Calculated properties

* anatase TiO2 with 1 Zn for Ti and 1 interstitial Zn in 8 formula units, lowest arrangement found, stress-free, space group P1, the ideal anatase cell's axes a ≤ b: r2SCAN+rVV10 (remark: not checked against measurements; from finite fields, so perhaps 2-3% low) ion-clamped dielectric constant in the a direction 5.78, ε^∞_bb 5.52, clamped-ion dielectric constant in the c direction 5.39
* perovskite phase of LaScO3, (001) film at -2% biaxial strain, space group P21/m, pseudocubic axes a ≤ b: PBEsol on r2SCAN+rVV10 geometries (remark: this method missed its lab check) ion-clamped dielectric constant in the a direction 5.15, ε^∞_bb 5.01, clamped-ion dielectric constant in the c direction 5.15